## Ti2TaRe3 (space group P3m1)
TASK results
average DOS within approximately ±0.2 eV of the Fermi level: 0.611 states/eV per atom